NiAs-type SnCu / DFT-r2SCAN / E_f 0.01 eV/atom